Calculated properties

1. gas-phase reaction between Co(acac)2 and SiH2Cl2 that forms Co(acac)Cl and SiH2ClOC(CH3)(CHC(CH3)(O)), acac: acetylacetonate: ωB97X-D3(BJ) length of the reacting Co–O bond in the first reactant 1.95 Å, Mayer bond order (MBO) of the reactive Co–O bond in the first reactant 0.97, atomic charge of Co in the first reactant from Hirshfeld population analysis 0.43 e, Si–Cl bond length (reacting bond, second reactant) 2.04 Å, Si–Cl Mayer bond order in the second reactant (reacting bond) 1.18, Hirshfeld partial charge on the Si atom of the second reactant 0.35 e